DFT results

Crystal	System	Theory	Remark	Result
bilayer of α-In2Se3-type In2S3 (fourfold side up) on α-In2Se3-type In2S3 (fourfold side down) in AbBcA AcBbA stacking	under -4% biaxial strain, stacking listed bottom to top, anions in uppercase	HSE06-D3(BJ) on r²SCAN+rVV10 geometries	not checked against measurements; a layer's own planes slip at some shifts, so it may keep its form only by symmetry; sensitive to the layer spacing, which this method didn't relax	energy relative to AbBcA BaCcB stacking 116.72 meV per unit cell
alpha-cristobalite SiO2 (101) surface bearing 4.9 F per square nanometre	ligand transfer F* + Al(C2H5)3 → C2H5* + AlF(C2H5)2, which hands C2H5 to a top Si atom (originally bonded to 3 O and 1 F), lateral cell area of 1.63 nm²	RPBE//r²SCAN+rVV10	not checked against measurements	adsorption energy before reaction (negative if bound) 0.37 eV; reaction energy (from the separated reactants to the separated products) -0.77 eV; reaction energy (from the separated reactants to the adsorbed products, before desorption) -0.18 eV; desorption energy of the gaseous product -0.59 eV
rutile titania	iron atom occupying a titanium lattice site (FeTi)	hybrid DFT (HSE06)	-	distance from the Fe atom to its nearest neighbour, O (charge -2) 2.04 Å; displacement of the Fe atom from the lattice site (charge -2) 0.00 Å
amorphous In-Ga-Zn-O (In:Ga:Zn = 1:3:6)	O atom (bonded to 1 In, 1 Ga and 1 Zn; 3.34 Å from the defect) at an O vacancy with one H 4.0 Å away (charge -1; as H on metal; the missing O was bonded to 2 Ga and 2 Zn; the metals nearest to the vacant site are Ga at 1.3 Å, Zn at 1.8 Å, Zn at 2.0 Å, Zn at 3.1 Å and Ga at 3.6 Å)	DFT (r2SCAN)	such values missed their lab check; a learned potential made the glass; metals trap two of the electrons, and in HSE06 such forms are almost never as stable as charge +1; includes a lasting rearrangement of the glass	quadrupole coupling C_Q of ¹⁷O 4.85 MHz; field-gradient asymmetry η 0.32
reaction Si(NH2)3(NHSiF3) + H2O → Si(NH2)4 + SiF3(OH) in aqueous solution	1 mol dm⁻³ in pure water, undissociated forms, no explicit solvent	PBE0-D3(BJ)/SMD//B3LYP-D4	checked against only a few measurements	Gibbs energy of reaction at 25 °C -16.4 kJ/mol
(110) facet of RuAl, Al/Ru-terminated, with adsorbed NO	simulation cell of 1.01 nm² in the surface plane	r²SCAN+rVV10//rev-vdW-DF2	not checked against measurements; at best metastable in rev-vdW-DF2; the slab's lower magnetic state isn't used	mean adsorption energy per adsorbate (negative if bound) (9.9 per nm²) -2.50 eV; mean adsorption energy per adsorbate (negative if bound) (15.8 per nm²) -1.69 eV
oxygen vacancy with 2 incorporated hydrogen atoms near the interface of amorphous Al2O3 on amorphous SiO2	1.7 Å into the a-SiO2 from interface 1	DFT (r2SCAN)	one site in one model; shallow levels aren't counted; the passivant doesn't stay bonded at the defect; includes a wider rearrangement of the stack	stable charge with the Fermi level at the VBM of amorphous Al2O3 4 e; stable charge with the Fermi level at the CBM of amorphous Al2O3 0.00 e
magnesia	hafnium atom occupying a magnesium lattice site (HfMg), charge 0, spin 1, about C2h symmetry, nucleus: O with 5 Mg at 2.03 to 2.18 Å and 1 Hf at 2.21 Å, 2.21 Å from the atom with the most spin, mean of 2 alike	DD-PBE0 on HSE06 geometries	-	isotropic ¹⁷O hyperfine coupling a -6.48 MHz; axial ¹⁷O hyperfine coupling b (A∥ = a + 2b) -2.51 MHz; quadrupole coupling eQVzz/h of ¹⁷O 0.59 MHz; net spin on the atom (in its Voronoi cell) 0.088 electrons